Simulation summary

GaV$_{4}$S$_{8}$ (space group F$\bar{4}$3m, #216), (100) slab, terminated by 4 S over 2 V by r²SCAN -> out-of-plane displacement of outer sulfur atoms (positive away from the slab centre) 0.05 Å
rutile-type calcium dichloride, (100) slab, terminated by Cl over Ca by r2SCAN+rVV10 -> out-of-plane displacement of outer chlorine atoms (positive away from the slab centre) 0.06 Å
SmOs2 (space group P63/mmc), (0001) surface, ending in half a plane of Os over Sm by r²SCAN -> out-of-plane displacement of outer osmium atoms (positive away from the slab centre) -0.50 Å
Ca6Ga2O (space group P21/c), (001) surface, ending in half a plane of O over 2 Ca by r²SCAN -> out-of-plane displacement of outer oxygen atoms (positive away from the slab centre) -0.38 Å
TbPtAl (space group Pnma, #62), (001) slab, terminated by Tb over Pt by r²SCAN -> out-of-plane displacement of outer terbium atoms (positive away from the slab centre) -0.04 Å
ErPtZn (space group Pnma, #62), (100) slab, terminated by Er over Zn by r²SCAN -> out-of-plane displacement of outer erbium atoms (positive away from the slab centre) -0.20 Å
BaPr$_{2}$NiO$_{5}$ (space group Immm, #71), (011) slab, terminated by a half layer of Ba over O by r2SCAN+U -> out-of-plane displacement of outer barium atoms (positive away from the slab centre) -0.37 Å
YRu4B4 (space group I41/acd), (101) surface, ending in B over Ru by r²SCAN -> out-of-plane displacement of outer boron atoms (positive away from the slab centre) -0.27 Å
C$_{8}$H$_{6}$Br$_{2}$CdN$_{4}$ (space group Cmcm, #63), (001) slab, terminated by Br over CdC$_{8}$N$_{4}$H$_{6}$ by r2SCAN+rVV10 -> out-of-plane displacement of outer bromine atoms (positive away from the slab centre) 0.12 Å
Yb$_{2}$O$_{2}$(CN$_{2}$) (space group P$\bar{3}$m1, #164), (0001) slab, terminated by O over Yb by r²SCAN -> out-of-plane displacement of outer oxygen atoms (positive away from the slab centre) 0.04 Å
R-diniobium pentoxide (space group C2/m, #12), (311) slab, terminated by a half layer of O over a half layer of Nb, a half layer of O and O by r²SCAN -> out-of-plane displacement of outer oxygen atoms (positive away from the slab centre) 0.19 Å
NbIrGe (space group Pnma, #62), (001) slab, terminated by Nb over Ge by r²SCAN -> out-of-plane displacement of outer niobium atoms (positive away from the slab centre) -0.25 Å
Sc3SiS2 (space group Immm), (001) surface, ending in ScS over ScSi by r²SCAN -> out-of-plane displacement of outer scandium atoms (positive away from the slab centre) -0.18 Å, out-of-plane displacement of outer sulfur atoms (positive away from the slab centre) 0.04 Å
Ag$_{2}$MgSnS$_{4}$ (space group P$\bar{4}$2m, #111), (001) slab, terminated by a half layer of Ag over 2 S by r²SCAN -> out-of-plane displacement of outer silver atoms (positive away from the slab centre) -1.17 Å
Ba2AgAu4Sb3 (space group P-4m2), (001) surface, ending in half a plane of Au over Sb by r2SCAN+rVV10 -> out-of-plane displacement of outer gold atoms (positive away from the slab centre) -0.82 Å
SrMg$_{9}$Ga$_{3}$ (space group C2/m, #12), (001) slab, terminated by a half layer of MgGa over 2 Mg by r²SCAN -> out-of-plane displacement of outer magnesium atoms (positive away from the slab centre) 0.14 Å, out-of-plane displacement of outer gallium atoms (positive away from the slab centre) -0.29 Å
Cu$_{3}$VTe$_{3}$Se (space group R3m, #160), (11$\bar{2}$0) slab, terminated by a half layer of Cu$_{2}$Te$_{2}$ over CuVTeSe by r²SCAN -> out-of-plane displacement of outer copper atoms (positive away from the slab centre) -0.31 Å, out-of-plane displacement of outer tellurium atoms (positive away from the slab centre) 0.01 Å
hexacelsian (barium aluminum silicate) (space group P$\bar{3}$, #147), (10$\bar{1}$0) slab, terminated by a half layer of BaO$_{2}$ over AlSiO by r²SCAN -> out-of-plane displacement of outer barium atoms (positive away from the slab centre) 0.14 Å
CaIn (space group Pm$\bar{3}$m, #221), (100) slab, terminated by a half layer of Ca over In by r²SCAN -> out-of-plane displacement of outer calcium atoms (positive away from the slab centre) 0.02 Å
Sr3Co(CN)3 (space group P63/m), (10-10) surface, ending in N over Sr by r²SCAN -> out-of-plane displacement of outer nitrogen atoms (positive away from the slab centre) -0.01 Å
SrPdSi3 (space group I4mm), (100) surface, ending in SrPdSi3 over SrPdSi3 by r²SCAN -> out-of-plane displacement of outer strontium atoms (positive away from the slab centre) 0.02 Å, out-of-plane displacement of outer palladium atoms (positive away from the slab centre) -0.16 Å
alpha-calcium zinc phosphate, (001) slab, terminated by O over Zn by r²SCAN -> out-of-plane displacement of outer oxygen atoms (positive away from the slab centre) -0.12 Å
V$_{6}$Ga$_{2}$C (space group I4/mmm, #139), (101) slab, terminated by V over V$_{2}$Ga by r²SCAN -> out-of-plane displacement of outer vanadium atoms (positive away from the slab centre) 0.22 Å
SrAuSn$_{2}$ (space group Cmcm, #63), (131) slab, terminated by Au over Sn by r²SCAN -> out-of-plane displacement of outer gold atoms (positive away from the slab centre) -0.53 Å